When a neutral aluminum-site vacancy (next to 4 Ag, 6 Al and 2 Cu) in monoclinic Al5Cu2Ag3 (#8) (30 atoms per supercell) is calculated with DFT (PBEsol), the average DOS within approximately ±0.4 eV of the Fermi level is 0.246 states/eV per atom. When a neutral aluminum antisite on the titanium site in rhombohedral AlTi3Mg2S8 (#166) (28 atoms per supercell) is calculated with OFR2, the average DOS within approximately ±0.4 eV of the Fermi level is 0.376 states/eV per atom, the spin polarisation of the electronic states near the Fermi level is 88.09 %, the M_tot per cell is 5 μ_B and the largest on-site spin moment is 0.842 μ_B. When tetragonal AlWGe (#107) is calculated with DFT (PBEsol), the average DOS within approximately ±0.4 eV of the Fermi level is 0.457 states/eV per atom and the E_mix (ref. WGe2 and WAl2, both I4/mmm) is -95.50 meV per atom. When tetragonal AlGaInTe4 (#82) is calculated with r²SCAN-L (remark: doubtful: it relaxed to a cell whose proportions differ from the given one's by over 8%), the average DOS within approximately ±0.4 eV of the Fermi level is 0.283 states/eV per atom and the E_mix (ref. In2AlTe4 and Ga2AlTe4, both I-42m) is -9.761 meV per atom. When Pt2AuTe3 (P-3m1) is calculated with hybrid DFT (HSE06), the average DOS within approximately ±0.4 eV of the Fermi level is 0.311 states/eV per atom. We ran r²SCAN+rVV10 on Sc2CS (R-3m) and found that its average DOS within approximately ±0.4 eV of the Fermi level is 0.048 states/eV per atom. We ran r²SCAN-L on a neutral nickel-site vacancy in tetragonal Al6Ni2CoRu3 (#139) (24 atoms per supercell) and found that its average DOS within approximately ±0.4 eV of the Fermi level is 0.288 states/eV per atom. When an indium substitutional on molybdenum in hexagonal MoNbS2Se2 (#187) (on 1 of 4 sublattice sites) is calculated with GFN1-xTB (tight binding) (remark: doubtful: it relaxed to a cell whose proportions differ from the given one's by over 8%), the average DOS within approximately ±0.4 eV of the Fermi level is 0.867 states/eV per atom. When a neutral O vacancy (next to 1 Nb and 1 Ti) in Ba3NbTi2O9 (P-3m1) (30-atom cell) is calculated with DFT-LDA, the average DOS within approximately ±0.4 eV of the Fermi level is 0.310 states/eV per atom. We ran TM on Mn (P63/mmc) and found that its average DOS within approximately ±0.4 eV of the Fermi level is 1.368 states/eV per atom. We ran BLYP on a sheet of InSb2Se and found that its average DOS within approximately ±0.4 eV of the Fermi level is 0.424 states/eV per atom. We ran DFT (PBEsol) on monoclinic AlZn2Pd3Zr3 (#8) and found that its average DOS within approximately ±0.4 eV of the Fermi level is 0.674 states/eV per atom.